First-principles data

| crystal | space group | case | method | result | experimental value |
|---|---|---|---|---|---|
| carbon | R3̄m, #166 | As substitutional (As_C), doped at 1 in 32, biaxially strained by +0.5% in the (111) plane | PBEsol | substitution energy 9.6 eV | - |
| tantalum diboride | - | film with its surfaces parallel to the (112̄0) planes, roughly 9 Å in thickness, outermost Ta sites occupied by Mn | PBEsol | work function 5.4 eV | - |
| hcp technetium | - | (101̄0) slab, thickness t = 11.8 Å | PBE | work function 4.5 eV | Tc (P63/mmc): work function = 4.58 eV (polycrystal) |
| K₃Na₃B₂S₆ | P1̄, #2 | neutral S vacancy (V_S) (site 2 of 3), supercell size: 28 atoms, reference: pure elements | PBEsol | defect formation energy 3.8 eV | - |
| sodium thallide | Fd3̄m, #227 | (001) slab, thickness t = 11.2 Å | PET-OMat-S (machine-learned potential) | surface energy 0.3 J/m2 | - |
| Pb | - | (001) film, about 7 Å thick, with Bi for the outermost Pb | PBEsol | mean distance to the nearest neighbour 3.432 Å; height between the outermost atoms 4.773 Å; distance from a replaced site to the nearest atom of the rest of the film 3.432 Å | - |
| lutetium orthotantalate | Cmmm, #65 | - | PBEsol | highest zone-centre vibration of the computed cell 807.0 cm⁻¹ | - |
| MoSeTe | Cm, #8 | - | LDA | hole mass (harmonic mean over directions) 1.635 m_e | - |